Calculated properties

Crystal & System & Functional & Remark & Result \\
\hline
Si$_{3}$N$_{4}$ on the polar planes of Al$_{0.25}$Ga$_{0.75}$N & Al atom (bonded to 3 N at 1.76 to 1.89 Å; 2.2 Å from the defect's centre; 1.0 Å into the Al0.25Ga0.75N from the interface at the N face (000-1) of Al0.25Ga0.75N) at an N vacancy (charge +3; 3.3 Å into the Al0.25Ga0.75N from the interface at the N face (000-1) of Al0.25Ga0.75N) in a stack & HSE06 ΔSCF & atoms' shifts narrowly missed their lab check; one small model of the interface; the frozen core made Al's shifts 12% off in test molecules; not converged with the cell's size & core-level Al 2p binding-energy shift (relative to the mean line inside the Al0.25Ga0.75N without the defect) 1.20 eV \\
Ti$_{3}$AlC(001)/monoclinic HfO$_{2}$(001)/Ti$_{3}$AlC(001) & Al atom (bonded to 1 O at 1.87 Å and 7 Ti at 2.74 to 3.10 Å; 3.2 Å from the defect's centre; in the electrode's outer plane) at La on Ti's site (0.5 Å outside the electrode's outer plane) in a stack & LAK ΔSCF on r2SCAN geometries & atoms' shifts narrowly missed their lab check; one small model of the interface; atoms move off their sites; the stack's own moments are left out; the frozen core made Al's shifts 12% off in test molecules & core-level Al 2p binding-energy shift (relative to the mean line inside the electrode without the defect) 0.32 eV \\
amorphous Al2O3 on amorphous In3GaZn2O8 & Al atom (bonded to 4 O at 1.73 to 1.85 Å; 2.1 Å from the defect's centre; 5.1 Å into the amorphous Al2O3 from the interface) at an O vacancy (charge +2; 5.2 Å into the amorphous Al2O3 from the interface) in a stack & PBEsol ΔSCF on HSE06 geometries & atoms' shifts narrowly missed their lab check; one small model of the interface; includes a wider rearrangement of the stack; the frozen core made Al's shifts 12% off in test molecules; not converged with the cell's size & core-level Al 2p binding-energy shift (relative to the same atom without the defect) 0.78 eV; initial-state part of the Al 2p shift (relative to the same atom without the defect) 0.73 eV \\
hexagonal GaN & $\mathrm{Sc_{Ga}}$-$\mathrm{Al_{Ga}}$ complex, charge 0, atom: Al with 4 N at 1.88 to 1.91 Å, part of the defect & PBEsol ΔSCF on r2SCAN geometries & such values missed their lab check, which had only other elements & core-level Al 2p binding-energy shift (relative to Al on Ga's site at charge 0) -0.06 eV \\